DFT results

According to rev-vdW-DF2, subsurface interstitial O under the stepped Ir(211) surface (the most weakly bound atom of an adsorbed layer of 5.5 O atoms/nm² (4 per cell), with the others left on the surface, most stable site 2.15 to 4.3 Å deep) has a maximum displacement d_max of any host atom in response to all O in the supercell of 0.40 angstrom and a lattice distortion energy of the host per cell, induced by all O atoms together of 2.98 eV.

At the rev-vdW-DF2 level, subsurface interstitial O under the Si-terminated MnP-type RhSi(011) surface (cell axes ordered b < a < c, 5.1 atoms/nm² of O (4 per cell), weakest-bound adatom at its most stable site with depth 2.15–4.3 Å, remaining adatoms on the surface) (remark: a host atom moved far off its site) shows a maximum displacement d_max of any host atom in response to all O in the supercell of 1.47 angstrom and a lattice distortion energy of the host per cell, induced by all O atoms together of 5.73 eV.